r²SCAN run on B20 NiSi (space group P213), substitutional gold impurity at the silicon site, substituted fraction x = 1/16 finished: substitution energy = -0.2 eV
SCAN run on BiBr (space group P-1), Pb substituting for Bi (site 1 of 4), 1 in 16 (remark: doubtful: it includes the strain energy of another functional's geometry) finished: substitution energy = -0.2 eV
TM run on scheelite-type CaMoO4 (space group I41/a), substitutional iron impurity at the calcium site, substituted fraction x = 1/4 (remark: doubtful: it includes the strain energy of another functional's geometry) finished: substitution energy = 6.1 eV
GGA-PBEsol run on TiAu4 (space group C2/m), As substituting for Au, 1 in 24 finished: substitution energy = 1.1 eV
r2SCAN+D3(BJ) run on NbVO5 (space group Pnma), P substituting for O (site 4 of 4), 1 in 20 finished: substitution energy = 5.4 eV
MS-B86bl run on ordered Hf0.6Zr0.4Se1.4Te0.6 (space group P3m1), substitutional iodine impurity at the selenium site (site 6 of 7), substituted fraction x = 1/21 (remark: doubtful: it includes the strain energy of another functional's geometry) finished: substitution energy = 0.9 eV
r2SCAN+SOC run on La2Ni4GeP3 (space group Cmm2), substitutional selenium impurity at the phosphorus site (site 3 of 3), substituted fraction x = 1/9 (remark: doubtful: it includes the strain energy of another functional's geometry) finished: substitution energy = 0.3 eV
r2SCAN+rVV10 run on orthorhombic MgSiN2, substitutional manganese impurity at the silicon site, substituted fraction x = 1/8 (remark: doubtful: it includes the strain energy of another functional's geometry) finished: substitution energy = 3.8 eV
DFT-LDA run on wurtzite-stannite Cu2ZnGeS4 (space group Pmn21), substitutional cadmium impurity at the copper site, substituted fraction x = 1/8 (remark: doubtful: it includes the strain energy of another functional's geometry) finished: substitution energy = 1.0 eV
r²SCAN run on Tl4PbTe3 (space group I4/mcm), Br substituting for Te (8-fold site), 1 in 12 (remark: doubtful) finished: substitution energy = -0.4 eV
WC run on ordered In0.25Ga0.75P0.25As0.75 (space group R3m), substitutional lead impurity at the indium site, substituted fraction x = 1/4 (remark: doubtful: it includes the strain energy of another functional's geometry) finished: substitution energy = 1.3 eV
OFR2 run on intermetallic Ag2Al (space group P2/m), substitutional mercury impurity at the silver site (next to 10 Ag and 2 Al), substituted fraction x = 1/16 (remark: doubtful: it includes the strain energy of another functional's geometry) finished: substitution energy = 0.4 eV
PET-MAD-S 1.6 (machine-learned potential) run on Sn7Ge2Si5 (space group Imm2), In substituting for Sn (site 6 of 7), 1 in 14 finished: substitution energy = 0.0 eV
GGA-PBEsol run on sodium thallium indium sulfide Na2TlInS4 (space group P2/m), substitutional selenium impurity at the sulfur site (next to 2 In, 3 Na and 1 Tl), substituted fraction x = 1/16 finished: substitution energy = 0.2 eV
PET-OMat-S (machine-learned potential) run on hafnium ruthenium silicide HfRu2Si2 (space group I4/mmm), substitutional germanium impurity at the silicon site, substituted fraction x = 1/10 finished: substitution energy = 0.9 eV
HSE run on barium tantalum oxide Ba4Ta2O9 (space group P63/m), substitutional bromine impurity at the oxygen site (4-fold site), substituted fraction x = 1/18 finished: substitution energy = 3.2 eV
r²SCAN run on YGaAl2N4 (space group Pm), Pb substituting for Ga, 1 in 4 finished: substitution energy = 3.9 eV
r²SCAN run on silver chromium titanium sulfide AgCrTiS4 (space group P2/m), substitutional magnesium impurity at the silver site (site 1 of 2), substituted fraction x = 1/4 (remark: doubtful: it includes the strain energy of another functional's geometry) finished: substitution energy = -2.5 eV
r2SCAN+rVV10 run on niobium vanadium phosphide NbVP (space group P31m), substitutional molybdenum impurity at the vanadium site, substituted fraction x = 1/9 finished: substitution energy = 0.6 eV
r2SCAN+D3(BJ) run on Sr2HgPBi (space group P-1), substitutional tin impurity at the bismuth site, substituted fraction x = 1/6 (remark: doubtful: it includes the strain energy of another functional's geometry) finished: substitution energy = 0.6 eV
r²SCAN run on intermetallic TiCuAl6 (space group P4/mmm), substitutional tungsten impurity at the titanium site, substituted fraction x = 1/4 finished: substitution energy = 1.3 eV
r2SCAN+SOC run on cesium copper zirconium telluride Cs2Cu2ZrTe4 (space group C222), substitutional scandium impurity at the zirconium site, substituted fraction x = 1/4 (remark: doubtful: it includes the strain energy of another functional's geometry) finished: substitution energy = 0.2 eV
HSE run on Hf5Al11 (space group P4mm), Sn substituting for Al (site 2 of 7), 1 in 22 (remark: doubtful: it includes the strain energy of another functional's geometry) finished: substitution energy = 0.9 eV
PET-OMat-S+D3(BJ) (machine-learned potential) run on Hf2TiSSe5 (space group P3m1), As substituting for S, 1 in 4 finished: substitution energy = 2.6 eV
GGA-PBEsol run on magnesium zinc telluride Mg2Zn5Te7 (space group Imm2), substitutional aluminum impurity at the zinc site (site 2 of 3), substituted fraction x = 1/10 (remark: doubtful) finished: substitution energy = 1.2 eV
DFT-LDA run on palladium aluminum silicide PdAl4Si (space group R-3m), substitutional germanium impurity at the aluminum site (4-fold site), substituted fraction x = 1/16 (remark: doubtful: it includes the strain energy of another functional's geometry) finished: substitution energy = 0.3 eV
GGA-PBEsol run on In7NP3As3 (space group Imm2), Ga substituting for In (site 7 of 7), 1 in 14 finished: substitution energy = -0.3 eV
r²SCAN run on francium manganese antimonide FrMnSb (space group P4/nmm), substitutional silicon impurity at the antimony site, substituted fraction x = 1/8 finished: substitution energy = 1.9 eV
MACE-MPA-0 (machine-learned potential) run on Heusler FeCo2Ga, substitutional titanium impurity at the gallium site, substituted fraction x = 1/8 finished: substitution energy = 0.1 eV
HSE run on yttrium bismuth oxide Y2BiO2 (space group I4/mmm), substitutional rhenium impurity at the yttrium site, substituted fraction x = 1/10 (remark: doubtful: it includes the strain energy of another functional's geometry) finished: substitution energy = 8.8 eV
GGA-PBEsol run on rhombohedral LaGaO3 (space group R-3c), Br substituting for O, 1 in 18 finished: substitution energy = 5.9 eV
optB88-vdW run on barium tin germanide Ba5SnGe2 (space group Fmmm), substitutional rubidium impurity at the barium site (14-fold site), substituted fraction x = 1/20 finished: substitution energy = 0.7 eV